Simulation summary

tetragonal CaMg2Cu (P4/nmm) | r2SCAN meta-GGA | calculated band gap 0.0 eV
Tl4AgNp3S8 (R-3m) | r2SCAN+rVV10 | calculated band gap 0.1 eV
NiTa2O6 (P321) | r2SCAN+U | calculated band gap 3.4 eV
MgV4O8 (C2) | HSE06 hybrid DFT | calculated band gap 1.9 eV
monoclinic Rb3Mn2S4 (C2/c) | HSE06 hybrid DFT | calculated band gap 0.0 eV
orthorhombic CaMnTi2N4 (Cmcm) | r2SCAN meta-GGA | calculated band gap 0.0 eV
hexagonal MnNb4Te8 (P63/mmc) | HSE06 hybrid DFT | calculated band gap 0.0 eV
monoclinic Na2CaPuO4 (P2/m) | r2SCAN+U | calculated band gap 2.0 eV
Tl2NpW3O12 (R-3m) | HSE06 hybrid DFT | calculated band gap 2.2 eV
samsonite (Ag4MnSb2S6) | HSE06 hybrid DFT | calculated band gap 2.1 eV
hexagonal SrIn5 (P6/mmm) | r2SCAN meta-GGA | calculated band gap 0.0 eV
monoclinic TlPaVO5 (C2/c) | HSE06 hybrid DFT | calculated band gap 2.2 eV